Computed values

## monoclinic V$_{2}$O$_{3}$ (space group C2/m), (1 0 0) surface, 5.0 Å thick film
HSEsol results
calculated band gap: 0.00 eV
measured: bulk V2O3 (phase not stated): band gap = 0.66 eV (70 K)

## hexagonal Ti$_{2}$Ta (space group P6/mmm)
GGA-PBEsol results
elastic Debye temperature: 279.2 K

## Fe10GaAl5 (space group C2), neutral Fe vacancy (11-fold site), 32-atom cell
r²SCAN results
remark: doubtful: the cells may differ in a second way, such as a distortion that only some of them made, so their differences needn't come from the stated change
density of states within about 0.4 eV of the Fermi level: 0.477 states/eV per atom
spin polarisation near the Fermi level: -40.48 %
net spin moment of the cell: 46.51 μB
largest spin moment on one atom: 2.769 μB

## Pd2P (space group Fm-3m)
GGA-PBEsol results
remark: without LO-TO splitting
top optical phonon: 276 cm-1